Task: estimate the rev-vdW-DF2 result for the band of the O-H stretch of weakly hydrogen-bonded OH bonded to Si (the 3rd highest in wavenumber of 3 such; one mode per cell) at the reacting site after the step O-H* + HfCp2Cl2 → O-Hf(C5H5)2Cl* + HCl on α-cristobalite SiO2(101) with a single-silanol density of 4.9 nm⁻² (1.6 nm² cell) (remark: the product may have lower forms).
Answer: average bond length for the stretching mode 0.979 Å